First-principles data

With DD-r²SCANH with spin-orbit coupling, we obtain for Ba3SrSb2O9 (space group P-1) a computed electronic band gap of 6.59 eV.